Calculated properties

When a surface Y atom (bonded to 6 O, and to S of the adsorbate; 1.5 Å below the adsorbate-free surface's top heavy atom) beside reacted EtSH (split into C2H5S (on Y) and H (on O)) on hydroxylated (111)-oriented slab of bixbyite Y2O3 with 3.1 bridged OH groups per nm² (adsorbate coverage of 0.52 per nm²) is calculated with r2SCAN+rVV10 (remark: other products may be lower), the shortest bond length Y-O is 2.16 Å, the longest bond length Y-O is 2.77 Å and the bond length Y-S (to the adsorbate) is 2.92 Å.